Simulation summary

[rev-vdW-DF2] cyclo-[C(CH(CH3)2)CH2CH2CH(CH3)CH2CH2] on Ru(0001) (remark: some starts fell apart, so it may be short-lived): net adsorbate charge (Bader partitioning of the electron density) = -0.12 e, ΔΦ (after minus before adsorption) at one adsorbate per 1.59 nm² = -1.03 eV, maximum harmonic vibrational wavenumber of the adsorbate = 3026 cm-1
[r2SCAN+rVV10] OCH3 adsorbed on bare Cu(111), coverage 1.14 per nm², intact: Bader net charge on the adsorbed molecule or its fragments = -0.59 e, adsorbate-induced work function change = -0.51 eV, adsorbate spin magnetic moment from Hirshfeld partitioning (absolute value) = 0.00 Bohr magnetons
[rev-vdW-DF2] N/Ti-terminated TiN(100) with adsorbed Ti(NH3)Br3: net adsorbate charge (Bader partitioning of the electron density) = -0.35 e, ΔΦ (after minus before adsorption) at one adsorbate per 1.07 nm² = 0.50 eV, maximum harmonic vibrational wavenumber of the adsorbate = 3398 cm-1
[r2SCAN+rVV10] HF adsorbed on bare C54-TiSi2(001), coverage 0.64 per nm², intact (remark: the thin slab distorts; the surface is metastable, as it has a lower form): Bader net charge on the adsorbed molecule or its fragments = -0.13 e, adsorbate-induced work function change = 0.04 eV
[r2SCAN+rVV10] acetic acid adsorbed on bare Ta(110), coverage 0.81 per nm², intact (remark: at best metastable, as a reacted form is lower in r2SCAN+rVV10): Bader net charge on the adsorbed molecule or its fragments = -1.24 e, adsorbate-induced work function change = -0.89 eV
[r2SCAN+rVV10] octafluorocyclobutane adsorbed on bare bixbyite In2O3(111), adsorbed as the whole molecule, 0.56 per square nanometre: Bader net charge on the adsorbed molecule or its fragments = -0.04 e, VL shift upon adsorption = -0.31 eV
[rev-vdW-DF2] CCHCCHO adsorbate on Mo(321): net adsorbate charge (Bader partitioning of the electron density) = -2.12 e, ΔΦ (after minus before adsorption) at one adsorbate per 1.11 nm² = -0.08 eV, maximum harmonic vibrational wavenumber of the adsorbate = 3014 cm-1
[rev-vdW-DF2] atomic Si adsorbed on Si-terminated TiSi(210) (axes b < c < a): net adsorbate charge (Bader partitioning of the electron density) = -0.27 e, ΔΦ (after minus before adsorption) at one adsorbate per 0.97 nm² = 0.09 eV, maximum harmonic vibrational wavenumber of the adsorbate = 331 cm-1
[r2SCAN+rVV10] AlHMe2 adsorbed on bare Si(100), with buckled dimers (p(2×2)), coverage 0.85 per nm², intact (remark: at best metastable, as a reacted form is lower in r2SCAN+rVV10): Bader net charge on the adsorbed molecule or its fragments = -0.01 e, VL shift upon adsorption = -0.68 eV
[r2SCAN+rVV10] SiMe2(NMe2)2 adsorbed on a free monolayer of MoS2, with one top S in 16 missing, coverage 0.72 per nm², intact: Bader net charge on the adsorbed molecule or its fragments = 0.03 e, VL shift upon adsorption = -0.30 eV
[r2SCAN+rVV10] pyridine adsorbed on GaN(0001), with NH2 on three in four of the top Ga atoms and NH3 on the rest, coverage 0.95 per nm², intact (remark: the slab has an unscreened polarization field): Bader net charge on the adsorbed molecule or its fragments = 0.00 e, VL shift upon adsorption = -0.12 eV
[r2SCAN+rVV10] CF4 adsorbed on amorphous SiO2 with 4.1 OH per nm², coverage 0.69 per nm², intact (remark: one small patch, and a learned potential made the glass; the surface is metastable, as it has a lower form): Bader net charge on the adsorbed molecule or its fragments = -0.02 e, VL shift upon adsorption = -0.02 eV
[r2SCAN+rVV10] CH3 adsorbed on hydroxylated monoclinic HfO2(-111), with 2.3 terminal OH and 2.3 bridging OH per nm², coverage 0.76 per nm², intact: Bader net charge on the adsorbed molecule or its fragments = 0.02 e, VL shift upon adsorption = -0.14 eV, adsorbate spin magnetic moment from Hirshfeld partitioning (absolute value) = 0.82 Bohr magnetons
[r2SCAN+rVV10] NH3/Cu2O(111), clean surface, adsorbed as the whole molecule, 0.81 per square nanometre: Bader net charge on the adsorbed molecule or its fragments = 0.16 e, VL shift upon adsorption = -0.79 eV
[r2SCAN+rVV10] acetic acid adsorbed on bare Ir(111), coverage 0.98 per nm², intact: Bader net charge on the adsorbed molecule or its fragments = 0.04 e, adsorbate-induced work function change = -1.15 eV
[rev-vdW-DF2] Al(CH3)3F/Al-terminated RuAl(100) with an F precoverage of 16.7 nm⁻², slab cell with a surface area of 1.07 nm² (remark: the surface itself rearranges; an adsorbed state may be short-lived; the search may have missed a lower arrangement of the layer): net adsorbate charge (Bader partitioning of the electron density) = -0.52 e, change in work function due to adsorption = -0.04 eV, maximum harmonic vibrational wavenumber of the adsorbate = 3026 cm-1
[rev-vdW-DF2] Cu(hfac)2 adsorbed on Al-terminated θ-CuAl2(001) precovered with 21.9 Cu per nm², 1.83 nm² cell, hfac: hexafluoroacetylacetonate (remark: the surface itself rearranges; the layer rearranges into a lower form than its reference; it may split as it lands; the layer is metastable): net adsorbate charge (Bader partitioning of the electron density) = -1.29 e, change in work function due to adsorption = 0.41 eV, maximum harmonic vibrational wavenumber of the adsorbate = 3149 cm-1
[rev-vdW-DF2] CH3CHCH3 on (110)-oriented tetragonal MoSi2 with a mixed Mo/Si terminating layer: net adsorbate charge (Bader partitioning of the electron density) = -0.62 e, ΔΦ (after minus before adsorption) at one adsorbate per 1.25 nm² = -0.32 eV, maximum harmonic vibrational wavenumber of the adsorbate = 2984 cm-1
[r2SCAN+rVV10] ZrCl4 on 4H-polytype SiC(0001) whose top Si atoms each carry one H, adsorbed as the whole molecule, 1.02 per square nanometre: Bader net charge on the adsorbed molecule or its fragments = -0.01 e, VL shift upon adsorption = 0.05 eV
[rev-vdW-DF2] atomic H adsorbate/NiAl(110) (mixed Al/Ni termination): net adsorbate charge (Bader partitioning of the electron density) = -0.42 e, ΔΦ (after minus before adsorption) at one adsorbate per 0.94 nm² = -0.04 eV, maximum harmonic vibrational wavenumber of the adsorbate = 1069 cm-1
[rev-vdW-DF2] CH3CH(C)NCHC adsorbate on Ni(111): net adsorbate charge (Bader partitioning of the electron density) = -0.68 e, ΔΦ (after minus before adsorption) at one adsorbate per 0.85 nm² = -0.25 eV, maximum harmonic vibrational wavenumber of the adsorbate = 3037 cm-1
[r2SCAN+rVV10] AlCl3 on β-Si3N4(0001) with 6.0 F and 6.0 NH per nm², adsorbed as the whole molecule, 0.67 per square nanometre: Bader net charge on the adsorbed molecule or its fragments = 0.05 e, VL shift upon adsorption = 0.66 eV
[rev-vdW-DF2] Ni/Si-terminated NiSi(111) with adsorbed cyclo-C(CH2CH3)(SiI)CHCHCHCH: net adsorbate charge (Bader partitioning of the electron density) = -1.74 e, ΔΦ (after minus before adsorption) at one adsorbate per 1.16 nm² = -0.42 eV, maximum harmonic vibrational wavenumber of the adsorbate = 3012 cm-1
[r2SCAN+rVV10] SiMe3Cl adsorbed on Si0.5Ge0.5(100)-(2×1), with one H on each dimer atom, adsorbed as the whole molecule, 0.82 per square nanometre (remark: one random arrangement of the alloy): Bader net charge on the adsorbed molecule or its fragments = -0.01 e, VL shift upon adsorption = -0.31 eV